We ran r2SCAN+rVV10 on HfO2 (polar orthorhombic Pca2₁) doped with Er on 6.25% of the cation sublattice and charge-balanced by vacancies on 1.56% of O sites (zero external stress, one special quasi-random Hf30Er2O63 cell, domain-wall-free switching with interchange of the spacer and polar layers) (remark: not checked against measurements) and found that its total energy change on polarization reversal with the dopant configuration frozen is 15.3 meV per formula unit and its Ps along c (ΔP/2) is 49.8 μC/cm².
We ran DFT (r2SCAN) on orthorhombic HfO2 (Pca21, No. 29) with 6.25% of its cations replaced by Al, one (001) cation plane being filled before the adjacent one is started, and 1.56% of its O sites left vacant to balance the charge (unclamped Hf30Al2O63 supercell, homogeneous polarization inversion that interconverts the polar and nonpolar layers) (remark: not checked against measurements) and found that its total energy change on polarization reversal with the dopant configuration frozen is 23.9 meV per formula unit and its Ps along c (ΔP/2) is 44.8 μC/cm².